Within r2SCAN on HSE06 geometries, the point defect Cr_Al in w-AlN (charge -1, spin 2, about C3v symmetry, nucleus: Cr with 4 N at 2.03 to 2.07 Å, part of the defect and with the most spin) (remark: not checked against measurements) is found to have a quadrupole coupling eQVzz/h of ⁵³Cr of -48.3 MHz.